DFT results

Compound, Case, Theory, Remark, Energy of the segregated solute minus that of the solute on a substitutional site in bulk MoSi2 [eV]
MoSi2 (C11b) (211) twin boundary with Ti on Si sites, "Si substitutional site, 2.5 Å off the boundary plane, 1 solute/0.85 nm²", DFT (r2SCAN), not checked against measurements, -0.58